Computed values

Formula, Space group, Theory, Calculated bandgap energy [eV]
monoclinic ZnSn2SiO5, "P2_1/c, monoclinic", r2SCAN+rVV10, 1.14
monoclinic Li5Cd4Al2VS12, "P2, monoclinic", HSE06 hybrid DFT, 1.68
NaAlH4, P21/c, r2SCAN meta-GGA, 3.93
tetragonal dimagnesium diphosphate, "P4_2/ncm, tetragonal", HSE06 hybrid DFT, 6.75